{"compound": "Ga2AlP2Sb", "space_group": "P3m1", "system": "constrained to the Ga2AlAs2Sb lattice", "method": "SevenNet-0 (machine-learned potential)", "bulk modulus B_0 [GPa]": 33}
{"compound": "fluorite TiO2", "space_group": "Fm-3m", "method": "GW (G₀W₀@PBE)", "theoretical minimum direct band gap [eV]": 3.019, "experimental value": "TiO2 (anatase, I41/amd): smallest direct gap 3.5 eV"}
{"compound": "Au-Cu-Sn-Bi compound AuCuSnBi", "space_group": "P3m1", "method": "GGA-PBEsol", "E_f [eV per atom]": -0.07}
{"compound": "PbZnSSe", "space_group": "P3m1", "method": "GGA-PBEsol", "mean atomic volume [Å³/atom]": 26.9}
{"compound": "RuNiI6", "system": "sheet", "method": "GGA-PBEsol", "magnetic moment per atom [μ_B/atom]": 0.00}
{"compound": "ordered Cd0.5Hg0.5Se", "space_group": "Pmn21", "method": "GGA-PBE", "mass density [g cm⁻³]": 6.469, "average nearest-neighbor distance ⟨d_NN⟩ [Å]": 2.691, "unit-cell parameter a [Å]": 4.410, "b-axis lattice constant [Å]": 8.809, "unit-cell parameter c [Å]": 6.223, "avg. NN distance at the Se site (4 neighbors) [Å]": 2.698}
{"compound": "manganese disulfide", "space_group": "Pa-3", "method": "LDA", "remark": "doubtful: it includes the strain energy of another functional's geometry", "E_f [eV per atom]": -0.77, "experimental value": "MnS2 (hauerite, Pa-3): formation enthalpy -223.8 kJ/mol (298 K)"}
{"compound": "Ru2GeSi", "space_group": "P4/mmm", "method": "GGA-PBEsol", "remark": "without LO-TO splitting", "top zone-centre optical mode [1/cm]": 404}
{"compound": "Zn8S2Se3Te3", "space_group": "Pm", "system": "-1.5% biaxial strain in the (001) plane", "method": "GGA-PBE", "average electron effective mass [m_e]": 0.10}
{"compound": "Pt2Ni3Ge2Si3", "space_group": "P3m1", "system": "at a pressure of 6 GPa", "method": "r²SCAN", "mean atomic volume [Å³/atom]": 14.5}
{"compound": "In2SeS", "space_group": "Pm", "system": "Pm order with 50% unlike pairs", "method": "HSE06@PBE", "theoretical VBM–CBM gap [eV]": 1.15}
{"compound": "ordered Zr0.5Hf0.5O2", "space_group": "P-4m2", "method": "RPBE", "theoretical minimum direct band gap [eV]": 4.346}
{"compound": "Pb3SnTe4 (lead tin telluride)", "space_group": "Cmmm", "method": "LDA", "theoretical minimum direct band gap [eV]": 0.199}
{"compound": "ordered Cd0.5Zn0.5S", "space_group": "F-43m", "method": "r²SCAN", "remark": "doubtful: it includes the strain energy of another functional's geometry", "energy relative to the ordered P-4m2 structure [meV per atom]": 17.67}
{"compound": "WCoAl2", "space_group": "P4/mmm", "method": "GGA-PBEsol", "elastic tensor component C13 [GPa]": 167.8, "elastic tensor component C33 [GPa]": 217.9, "elastic tensor component C44 [GPa]": 120.5, "ν (Hill average)": 0.319, "polycrystalline longitudinal sound velocity [km/s]": 5.733, "aggregate shear-wave velocity V_S [km/s]": 2.958}
{"compound": "Zn2SnSiO6", "space_group": "R3", "system": "-1.2% equibiaxial strain in (0001)", "method": "MACE-MPA-0 (machine-learned potential)", "E_strained − E_unstrained [meV per atom]": 3.787, "half-trace of the in-plane stress tensor (compression negative) [GPa]": -4.779}
{"compound": "NiCoO2 (nickel cobalt oxide)", "space_group": "R-3m", "method": "LAK", "theoretical VBM–CBM gap [eV]": 0.00}
{"compound": "sodium bismuth titanate", "space_group": "P4mm", "system": "+1% equibiaxial strain in (001)", "method": "LDA", "unit-cell parameter a [Å]": 5.437, "unit-cell parameter c [Å]": 3.973, "mass density [g cm⁻³]": 5.991, "average nearest-neighbor distance ⟨d_NN⟩ [Å]": 1.961, "smallest first-neighbour distance of sodium [Å]": 2.458, "maximum distance from Na to its first-shell neighbors [Å]": 2.756, "experimental value": "unstrained Na0.5Bi0.5TiO3 (alloy, rhombohedral perovskite, R3c): density 6.01 g/cm³ (ceramic, X-ray density, powder XRD Rietveld)"}
{"compound": "La-In-Ga compound LaInGa", "space_group": "P-6m2", "method": "GGA-PBE", "mean atomic volume [Å³/atom]": 27.0}
{"compound": "TlAlPAs", "space_group": "P3m1", "method": "PBE+D3", "theoretical VBM–CBM gap [eV]": 0.00}
{"compound": "WMoP2Br2", "space_group": "P-6m2", "system": "at a pressure of 1 GPa", "method": "PBE+D3(BJ)", "mean atomic volume [Å³/atom]": 17.7}
{"compound": "ordered Cd0.5Zn0.5Te", "space_group": "P3m1", "system": "-1% equibiaxial strain in (0001)", "method": "GGA-PBE", "strain perpendicular to the (0001) plane [%]": 0.609}
{"compound": "arsenic", "system": "ultrathin sheet, strained -2% along both in-plane axes", "method": "GGA-PBEsol", "ionisation energy [eV]": 4.05}
{"compound": "rhombohedral lithium niobate", "space_group": "R3c", "system": "uniaxial strain ∥ [0001]: +2.4%, transverse dimensions constant", "method": "GGA-PBE", "remark": "doubtful", "average electron effective mass [m_e]": 1.17}
{"compound": "ordered Cd0.5Zn0.5O", "space_group": "P3m1", "system": "[0001] axis strained uniaxially by -0.75%", "method": "GGA-PBEsol", "unit-cell parameter a [Å]": 3.396, "unit-cell parameter c [Å]": 16.74, "mass density [g cm⁻³]": 6.249, "average nearest-neighbor distance ⟨d_NN⟩ [Å]": 2.046, "smallest first-neighbour distance of zinc [Å]": 1.942, "maximum distance from Zn to its first-shell neighbors [Å]": 2.034}
{"compound": "SnGeBi4S8", "space_group": "C2/m", "method": "vdW-DF-C09", "mean atomic volume [Å³/atom]": 24.4}
{"compound": "SrPbTi2O6", "space_group": "Pmm2", "method": "GGA-PBE", "remark": "doubtful", "average electron effective mass [m_e]": 0.67}
{"compound": "Ga6N3P2As", "space_group": "P3m1", "system": "-1.2% equibiaxial strain in (0001)", "method": "r²SCAN", "theoretical VBM–CBM gap [eV]": 0.00}
{"compound": "C15 NaAu2", "method": "LDA", "average DOS within approximately ±0.2 eV of the Fermi level [states/eV per atom]": 0.244}
{"compound": "CdHgSeTe", "space_group": "Pmm2", "method": "r²SCAN", "remark": "without LO-TO splitting", "top zone-centre optical mode [1/cm]": 168}
{"compound": "Li2PdPbO4 (lithium palladium lead oxide)", "space_group": "I-4m2", "method": "GGA-PBE", "average DOS within approximately ±0.2 eV of the Fermi level [states/eV per atom]": 0.225}
{"compound": "PtCu", "space_group": "P3m1", "method": "revPBE", "remark": "doubtful: it includes the strain energy of another functional's geometry", "E_f [eV per atom]": -0.10}